First-principles data

We ran LDA on ZrSi3S8 [P-3m1] (remark: doubtful: it includes the strain energy of another functional's geometry) and found that its energy of mixing ΔE_mix (reference states: SiS2 and ZrS2, both in space group P-3m1) is 118.1 meV atom⁻¹.